According to HSE06, as a correction to r2SCAN+rVV10, the (110) face of Ga$_2$SiS in I-42d, No. 122 has an ionisation energy by HSE06 at the most stable face of 5.60 eV and an electron affinity by HSE06 of 3.50 eV.
At the HSE06, as a correction to r2SCAN+rVV10 level, the (110) face of Zn$_3$SeS$_2$ in Cmc2$_1$, No. 36 shows an ionisation energy by HSE06 at the most stable face of 6.55 eV and an electron affinity by HSE06 of 3.40 eV.
According to HSE06, as a correction to r2SCAN+rVV10, the (010) face of AgCdInS$_3$ in Cm, No. 8 has an ionisation energy by HSE06 at the most stable face of 6.07 eV and an electron affinity by HSE06 of 4.75 eV.
According to HSE06, as a correction to r2SCAN+rVV10, the (31-1) surface of KInO in C2/m (remark: about 0.9 eV less on a face of like energy) has an ionisation energy by HSE06 at the most stable face of 2.86 eV and an electron affinity by HSE06 of 1.93 eV.
According to HSE06, as a correction to r2SCAN+rVV10, the (312) face of ordered Hg$_{0.2}$Cd$_{0.8}$S in I-4, No. 82 has an ionisation energy by HSE06 at the most stable face of 6.44 eV and an electron affinity by HSE06 of 4.62 eV.